Calculated properties

[optB88-vdW//rev-vdW-DF2] loss of one I atom from adsorbed SiI3OCH(CH3)2 to the Si/Ti-terminated Ti5Si3(0001) surface, leaving SiI2OCH(CH3)2* and I* (remark: the same calculation in rev-vdW-DF2 missed its lab check; the program warned about an electronic state; it probably has a faster way to split): apparent activation energy relative to the gas-phase reactant = -3.29 eV
[r²SCAN+rVV10//rev-vdW-DF2] surface reaction Si2H6_ads → SiH3SiH2_ads + H_ads on Ru(10-15) with 5.9 × 10¹⁴ cm⁻² of preadsorbed Si, 1.35 nm² cell (remark: the same calculation in rev-vdW-DF2 missed its lab check on clean surfaces' barriers): apparent activation energy relative to the gas-phase reactant = -3.80 eV
[rev-vdW-DF2] surface reaction NH3_ads → NH2_ads + H_ads on Ir(111) with 9.7 × 10¹⁴ cm⁻² of preadsorbed O, 1.03 nm² cell (remark: this method missed its lab check on clean surfaces' barriers; the barrier may be too high, as the path starts above the reactants' lowest state; the layer rearranges into a higher form than its reference, and a lower one may exist; the search may have missed a lower arrangement of the layer): apparent activation energy relative to the gas-phase reactant = 0.69 eV, ΔETS relative to the clean surface (gas-phase reference for both) = 0.67 eV
[optB88-vdW//rev-vdW-DF2] elementary step RuCl2(CO)3* → RuCl(CO)3* + Cl* on RuAl(100) (Al termination) with CH3 pre-adsorbed at 5.6 per nm², 1.07 nm² cell (remark: the same calculation in rev-vdW-DF2 missed its lab check on clean surfaces' barriers; the layer rearranges into a higher form than its reference, and a lower one may exist; any barrier to entering the layer is left out): apparent activation energy relative to the gas-phase reactant = -2.42 eV
[r²SCAN+rVV10//rev-vdW-DF2] reaction Mo((CH3)3CN)2Cl2* → Mo((CH3)3CN)Cl2* + (CH3)3CN* on Mo(110) precovered with 9.1 CO per nm², 1.75 nm² cell (remark: the same calculation in rev-vdW-DF2 missed its lab check on clean surfaces' barriers; the barrier may be far too high, as the path may not begin at the reactant's lowest pose; the surface itself rearranges; the layer rearranges into a higher form than its reference, and a lower one may exist; any barrier to entering the layer is left out; only an estimate, as no saddle converged): apparent activation energy relative to the gas-phase reactant = -1.22 eV
[RPBE//rev-vdW-DF2] reaction Ti(N(CH3)2)4* → Ti(CH3NCH2)(N(CH3)2)3* + H* on Si/Ti-terminated C54-TiSi2(131) (axes a < b < c): apparent activation energy relative to the gas-phase reactant = 1.21 eV
[RPBE//rev-vdW-DF2] reaction Rh(C2H4)2(acac)* → Rh(CH3C(O)CHC(CH2)O)(C2H4)2* + H* on Rh(111) precovered with 10.2 H per nm², 1.57 nm² cell, acac: acetylacetonate (remark: any barrier to entering the layer is left out): apparent activation energy relative to the gas-phase reactant = 1.46 eV
[optB88-vdW//rev-vdW-DF2] elementary step MoO2Cl2* → MoOCl2* + O* on the Si termination of Mo3Si(110) at 17.7 nm⁻² Mo precoverage, 1.35 nm² cell (remark: the same calculation in rev-vdW-DF2 missed its lab check on clean surfaces' barriers; the barrier may be far too high, as the path may not begin at the reactant's lowest pose): apparent activation energy relative to the gas-phase reactant = -6.82 eV
[optB88-vdW//rev-vdW-DF2] dissociation of adsorbed SiH3N(CH3)2 into adsorbed SiH2N(CH3)2 and adsorbed H on the Si-terminated (011) surface of PtSi (b < a < c setting) precovered with 5.1 F per nm², 1.58 nm² cell (remark: the same calculation in rev-vdW-DF2 missed its lab check on clean surfaces' barriers; the surface itself rearranges; the layer rearranges into a higher form than its reference, and a lower one may exist; any barrier to entering the layer is left out; DFT didn't follow the whole path): apparent activation energy relative to the gas-phase reactant = -0.35 eV
[RPBE//rev-vdW-DF2] reaction Mo((CH3)3CN)2(N(CH3)2)2* → Mo((CH3)3CN)(N(CH3)2)2* + (CH3)3CN* on Si-terminated tetragonal MoSi2(112) precovered with 2.4 N(CH3)2 per nm², 1.65 nm² cell (remark: the surface itself rearranges; the layer rearranges into a higher form than its reference, and a lower one may exist): apparent activation energy relative to the gas-phase reactant = 4.57 eV
[optB88-vdW//rev-vdW-DF2] reaction H2* → 2 H* on Al-terminated γ-TiAl(110) precovered with 7.3 I per nm², 1.37 nm² cell (remark: the same calculation in rev-vdW-DF2 missed its lab check on clean surfaces' barriers; the surface itself rearranges; counts from the reactant's rearranged layer; the search may have missed a lower arrangement of the layer; may include a further rebuilding of the surface; the saddle is mainly another motion than the bond's breaking): apparent activation energy relative to the gas-phase reactant = 0.83 eV
[RPBE//rev-vdW-DF2] iodine transfer to the surface (TaI5* → TaI4* + I*) on Si-terminated TaSi2(10-12) with an initial Si adatom density of 11.8 nm⁻², 1.53 nm² cell (remark: the saddle has no imaginary mode on a rigid slab; the top lies below the separated reactants or products): apparent activation energy relative to the gas-phase reactant = -0.05 eV